Simulation summary

GFN1-xTB (tight binding) gives Ge₂Si (#156) (biaxially strained by +4.5% in the (0001) plane ({111} in cubic notation)) a calculated widest gap in the density of states around E_F of 0.273 eV and a calculated HOMO-LUMO gap of 0.273 eV.
r²SCAN0 predicts that the point defect Se_{W}⁰ (next to 3 S and 3 Se) in W₂SSe₃ (#156) (24 atoms per supercell) (remark: doubtful) has a calculated widest gap in the density of states around E_F of 1.191 eV.
HSE06 predicts that the point defect Oᵢ⁰ in Mn₂NiO₃ (#164) (48 atoms per supercell) has a calculated widest gap in the density of states around E_F of 2.012 eV, a calculated HOMO-LUMO gap of 2.012 eV, a M_tot per cell of 2 μ_B and a largest atomic spin magnetic moment of 4.157 μ_B.
HSE06 gives WMoS₃Se (#8) a calculated widest gap in the density of states around E_F of 1.344 eV and a calculated HOMO-LUMO gap of 1.344 eV.
r2SCAN predicts that a neutral S vacancy in a sheet of WS2 (under +1.2% of biaxial strain in its plane, 36-atom cell) has a calculated widest gap in the density of states around E_F of 1.357 eV and a calculated HOMO-LUMO gap of 1.357 eV.
MS2 predicts that Pb₂AlTaO₆ (#123) has a calculated widest gap in the density of states around E_F of 1.623 eV and a calculated HOMO-LUMO gap of 1.623 eV.
PBE gives RbNa₂BO₃ (#59) a calculated widest gap in the density of states around E_F of 2.930 eV and a calculated HOMO-LUMO gap of 2.930 eV.
SCAN gives AlIn3SbAs3 (R3m) a calculated widest gap in the density of states around E_F of 0.241 eV and a calculated HOMO-LUMO gap of 0.241 eV.
HSE06@PBE predicts that the point defect V_{S}⁰ in Ge₂STe (#6) (biaxial ε_∥ = +0.8%, (001) plane in the ordered lattice's basis, cell size 32 atoms) has a calculated widest gap in the density of states around E_F of 0.670 eV and a calculated HOMO-LUMO gap of 0.670 eV.
LDA gives WMoSe2Te2 (P3m1) a calculated widest gap in the density of states around E_F of 0.490 eV and a calculated HOMO-LUMO gap of 0.490 eV.
r2SCAN gives gamma-Ge₃N₄ a calculated widest gap in the density of states around E_F of 2.649 eV and a calculated HOMO-LUMO gap of 2.649 eV.
HSE06 gives the point defect V_{Al}⁰ in AlAs (54 atoms per supercell) a calculated widest gap in the density of states around E_F of 1.305 eV, a calculated HOMO-LUMO gap of 0.771 eV, a M_tot per cell of 3 μ_B and a largest atomic spin magnetic moment of 0.304 μ_B. Measurements on undoped AlAs (F-43m) find a band gap of 2.16 eV (approximate).